MACE-MPA-0 (machine-learned potential) gives Pd at a substitutional site in bcc elemental iron (1 in every 32 substituted) a substitution energy E_sub of 0.48 eV.
PBEsol gives a substitutional Al impurity at the Si site (10-fold site) in moly disilicide (MoSi2) (Pnma, No. 62) (1 in every 16 substituted) a substitution energy E_sub of 0.62 eV.
vdW-DF-cx predicts that a substitutional Pb impurity at the Si site in wurtzite-stannite Cu2MgSiS4 (1 in every 4 substituted) (remark: doubtful: it includes the strain energy of another functional's geometry) has a substitution energy E_sub of 2.22 eV.
HSE06 gives Cd substituting for Ag in Fe2AgS3 (Cmce) (1 in 4) a substitution energy E_sub of -0.61 eV.
r²SCAN gives a substitutional As impurity at the S site (next to 4 Cd) in ordered Cd0.8Zn0.2S0.8Te0.2 (I-4m2, No. 119) (1 in every 12 substituted) a substitution energy E_sub of 2.20 eV.
r²SCAN+rVV10 predicts that a substitutional Pb impurity at the Al site in Al2Ca3P4 (C2/c, No. 15) (1 in every 8 substituted) (remark: doubtful: it includes the strain energy of another functional's geometry) has a substitution energy E_sub of 3.10 eV.
SCAN+rVV10 gives Br substituting for S (3-fold site) in Ag2Cr2SiS6 (C2/m) (1 in 18) (remark: not the ground state; doubtful: it includes the strain energy of another functional's geometry) a substitution energy E_sub of 0.31 eV.
PET-OMat-S (machine-learned potential) predicts that Ta substituting for Nb in KNaLaNbO5 (P4/nmm) (1 in 4) has a substitution energy E_sub of -0.99 eV.
PBEsol predicts that V substituting for U in Ba2UZnO6 (Fm-3m) (1 in 4) has a substitution energy E_sub of 4.68 eV.
r²SCAN+SOC gives Bi substituting for W (15-fold site) in W5Si3 (C2/c) (1 in 20) (remark: doubtful: it includes the strain energy of another functional's geometry) a substitution energy E_sub of 5.06 eV.
HSE06 predicts that a substitutional S impurity at the O site (1-fold site) in V2TiBaO8 (P-3m1, No. 164) (1 in every 24 substituted) (remark: doubtful: it includes the strain energy of another functional's geometry) has a substitution energy E_sub of 2.19 eV.
HSE06 gives As substituting for S (site 3 of 3) in Cd6S5Se (Pmmm) (1 in 20) a substitution energy E_sub of 2.51 eV.
PBEsol gives a substitutional Ga impurity at the Sn site (6-fold site) in Sn2CaO4 (Imma, No. 74) (1 in every 8 substituted) a substitution energy E_sub of 0.14 eV.
MACE-MPA-0 (machine-learned potential) predicts that Ag substituting for Rh in IrRh2Co4 (C2/m) (1 in 10) has a substitution energy E_sub of 1.19 eV.
PET-OMat-S+D3(BJ) (machine-learned potential) gives a substitutional Ag impurity at the Zn site in ordered Cd0.25Hg0.5Zn0.25Te (P-42m, No. 111) (1 in every 4 substituted) a substitution energy E_sub of 0.90 eV.
rev-vdW-DF2 gives a substitutional Sb impurity at the Cu site in CuPt7 (Fm-3m, No. 225) (1 in every 4 substituted) (remark: doubtful: it includes the strain energy of another functional's geometry) a substitution energy E_sub of 0.27 eV.
HSE06 gives a substitutional Ag impurity at the Mg site in ordered LiMg0.5Cd0.5Bi (P-4m2, No. 115) (1 in every 4 substituted) (remark: doubtful: it includes the strain energy of another functional's geometry) a substitution energy E_sub of 1.16 eV.
r²SCAN+D3(BJ) gives a substitutional O impurity at the P site (next to 3 Al and 1 In) in ordered In0.25Al0.75P0.5As0.5 (Cm, No. 8) (1 in every 8 substituted) a substitution energy E_sub of -1.58 eV.
r²SCAN gives a substitutional As impurity at the P site in Cu3Mg2P (P63/mmc, No. 194) (1 in every 6 substituted) a substitution energy E_sub of 0.28 eV.
PBEsol gives Sb substituting for Si (6-fold site) in TaMoSi (P-62m) (1 in 9) a substitution energy E_sub of 3.21 eV.
HSE06 gives a substitutional Si impurity at the Ga site (next to 1 In, 1 S and 2 Se) in a sheet of ordered In0.25Ga0.75Se0.75S0.25 (1 in every 12 substituted) (remark: doubtful) a substitution energy E_sub of 2.26 eV.
SevenNet-l3i5 (machine-learned potential) predicts that a substitutional S impurity at the O site (5-fold site) in caesium iodate (CsIO3) (Pmn21, No. 31) (1 in every 18 substituted) has a substitution energy E_sub of 2.01 eV.
PET-OMat-S (machine-learned potential) predicts that a substitutional Ru impurity at the Fe site in CoFe3Nb2 (R-3m, No. 166) (1 in every 12 substituted) has a substitution energy E_sub of 0.08 eV.
r²SCAN+SOC gives a substitutional Sc impurity at the Y site in InNiY (P31m, No. 157) (1 in every 9 substituted) (remark: doubtful: it includes the strain energy of another functional's geometry) a substitution energy E_sub of 0.21 eV.